Calculated properties

Within DFT-r2SCAN, the (110) alpha-calcium pentafluoroaluminate surface (outermost layer F, subsurface F and F, from the bulk band edges) is found to have an electron affinity of 4.5 eV.
the (11$\bar{1}$) AgGaTeSe surface (Cc, monoclinic) (outermost layer Te, subsurface Ga, from the bulk band edges) was studied in r2SCAN+rVV10, where its electron affinity equals 4.5 eV.